Calculated properties

HfSnS₂Se₂ [Pm], 2D slab, 1L
functional: PBE+D3(BJ)
remark: doubtful
workfunction: 5.80 eV

(101)-oriented MnFe surface [P4/mmm], slab thickness = 9.9 Å
functional: LDA
remark: doubtful
workfunction: 5.44 eV

CuTe, 2D slab
functional: r²SCAN
workfunction: 4.71 eV

TiSi [Cmmm], (100) surface, 9.1 Å film
functional: LDA
workfunction: 3.80 eV

(001)-oriented rock-salt ZrC surface, slab thickness = 9.4 Å
functional: LDA
workfunction: 4.06 eV
experiment: ZrC (Fm-3m): work function = 3.8 eV

MgZn3O4, (010) film, about 8 Å thick ({110} on the underlying tetragonal axes), with Cd for the outermost Zn
functional: GGA-PBE
workfunction: 5.61 eV

ScNbPS2 [R3m], sheet, 1 layer
functional: PBE+D3(BJ)
remark: doubtful
workfunction: 6.31 eV

(100)-oriented HfZr₅N₆ surface [C2/m], slab thickness = 13.8 Å
functional: GGA-PBE
workfunction: 2.21 eV

(110)-oriented rutile IrO₂ surface, slab thickness = 12.6 Å
functional: GGA-PBEsol
workfunction: 6.00 eV

ordered Sn₀.₅Ge₀.₅Bi₂Se₄, Pb replacing Bi (site 3 of 4) in a sheet, doped with 12.5% lead
functional: GGA-PBEsol
remark: doubtful
workfunction: 5.47 eV

TiSTe, sheet, under +3% of biaxial strain in its plane
functional: GGA-PBE
remark: doubtful
workfunction: 4.92 eV

ScBiSb₂Te₆, neutral Bi-on-Te antisite defect (site 5 of 6) in a sheet, simulation box of 20 atoms
functional: LDA
remark: doubtful
workfunction: 5.66 eV